Formula, Space group, Case, Functional, Remark, Result
Sc3GaSb4Se4Te8, Pm, -, rev-vdW-DF2, -, average of the 6 shortest interatomic distances from the Sc site 2.876 Å
Ba2SiS4 (barium thiosilicate), "Ama2, orthorhombic", -, TPSS, -, average electron effective mass 0.94 m_e
VCo3B2, P6/mmm, -, TASK, -, D(E) averaged from about 0.2 eV below to about 0.2 eV above E_F 0.702 states/eV per atom
Y6In3O2, "I4/mmm, tetragonal", +2.4% (001) biaxial strain, r²SCAN+D3(BJ)-ATM, -, D(E) averaged from about 0.4 eV below to about 0.4 eV above E_F 0.423 states/eV per atom; E(ε) − E(0) 10.36 meV per atom; mean in-plane stress σ_∥ (positive = tensile) 2.912 GPa
Rb2AgHoF6, "I4/m, tetragonal", lattice fixed to that of Rb2NaHoF6, GGA-PBEsol, -, magnetization M 0.4 Bohr magnetons per atom
Mn5Pt, "P-62m, hexagonal", -, SevenNet-l3i5 (machine-learned potential), -, lowest zone-center optical phonon frequency (negative if imaginary) 85.56 cm^-1
Cs2BaGe2Te4, C2/m, -, r2SCAN meta-GGA, -, formation enthalpy -0.9 eV per atom
L12 AgCu3, Pm-3m, -, r²SCAN+SOC, -, calculated VBM–CBM gap 0.0 eV
Ba2Os2O7, "Fd-3m, cubic", -, PET-OMat-S (machine-learned potential), -, lowest zone-center optical phonon frequency (negative if imaginary) -40.52 cm^-1
W3Pt, "Pm-3n, cubic", -, TM, -, calculated VBM–CBM gap 0.0 eV
Sn5Se6, "R-3m, rhombohedral", -, SCAN, -, calculated VBM–CBM gap 0.0 eV
ordered In0.75Ga0.25Se, "R3m, rhombohedral", -1% (0001) biaxial strain, rev-vdW-DF2, -, average electron effective mass 0.07 m_e
ordered Sn2.5Si0.5C2, "Cm, monoclinic", external pressure of 16 GPa, r2SCAN meta-GGA, -, maximum distance from Si to its first-shell neighbors 3.341 Å; ΔV/V -12.87 %
ordered Si0.5Ge0.5SbSe3, "R-3, rhombohedral", "R-3 chemical order, 0% hetero-pairs", PBEsol+D3(BJ), doubtful: it includes the strain energy of another functional's geometry, E − E(R3 ordering) 2.568 meV per atom
C12H12Br4CuN2, "P-1, triclinic", external pressure of 8 GPa, r²SCAN+D3(BJ), -, D(E) averaged from about 0.4 eV below to about 0.4 eV above E_F 0.076 states/eV per atom
Na2AgTlF6, "R3, rhombohedral", external pressure of 5 GPa, GLLB-SC, -, average electron effective mass 0.72 m_e